Crystal  Method  Remark  Rate per path of hopping in the second easiest direction (25 °C) [s⁻¹]  Rate per path of hopping in the second easiest direction (100 °C) [s⁻¹]
single Na adatom on clean RuAl(110)  transition-state theory on RPBE with rev-vdW-DF2's prefactor  the same calculation in r2SCAN+rVV10 missed its lab check on barriers  1.4e+10  3.7e+10